low-density a-InGaZnO$_{4}$ (ρ = 4.75 g/cm³), Ga atom (bonded to 4 O; 2.75 Å from the defect) at an O vacancy (charge +2; the missing O was bonded to 1 In, 1 Ga and 1 Zn; nearest metals In at 2.3 Å, Zn at 2.4 Å, Ga at 2.7 Å, Zn at 2.9 Å and Zn at 3.5 Å); HSE06 on r2SCAN geometries (remark: such values missed their lab check; a learned potential made the glass; includes a lasting rearrangement of the glass); ⁷¹Ga quadrupole coupling C_Q (eQV_zz/h) 22.5 MHz